{"formula": "rutile TiO₂ supercell (8 formula units) containing 1 oxygen vacancy and 2 Ga substituting for Ti", "case": "(001) film, -2% biaxial misfit strain, most stable of the configurations tested, P1 phase, ideal rutile frame with a ≤ b", "xc": "GGA-PBEsol", "remark": "not checked against measurements", "lattice constant a [Å]": 4.501, "lattice constant b [Å]": 4.505, "lattice constant c [Å]": 3.012, "volume per formula unit [Å³]": 30.52, "largest deviation of a cell angle from 90° [degrees]": 1.9}
{"formula": "dried amorphous SiO₂ surface with strained, exposed Si and a free OH density of 1.4 nm⁻²", "case": "O atom (in CH3O; bonded to C, and to Si of the surface) of reacted SiPh(OMe)3 (split into C8H11O2Si (on O) and CH3O (on Si)), at a coverage of 0.69/nm²", "xc": "r2SCAN on r2SCAN+rVV10 geometries", "remark": "one small patch, and a learned potential made the glass; the surface is metastable, as it has a lower form; other products may be lower", "Bader charge of O (ground state) [e]": -1.38, "Bader charge of O (with the core hole, counting its charge) [e]": -0.77, "adsorbate's gain of Bader electrons with the core hole (which overstates the charge transfer)": 0.15}
{"formula": "AlHCl₂* → AlHCl* + Cl* on Al/Ir-terminated IrAl(110)", "xc": "optB88-vdW//rev-vdW-DF2", "remark": "the same calculation in rev-vdW-DF2 missed its lab check", "energy of the transition state relative to the gas-phase reactant [eV]": -2.58}
{"formula": "amorphous In-Ga-Zn oxide (In:Ga:Zn = 1:3:6)", "case": "O atom (bonded to 2 Ga and 1 Zn; 3.01 Å from the defect) at an O vacancy (charge +2; the missing O was bonded to 1 In, 2 Ga and 1 Zn; nearest metals Zn at 2.3 Å, In at 2.6 Å, Ga at 2.8 Å, Ga at 2.9 Å and Ga at 3.1 Å)", "xc": "LAK on r2SCAN geometries", "remark": "such values missed their lab check; a learned potential made the glass", "quadrupole coupling C_Q of ¹⁷O [MHz]": 5.05}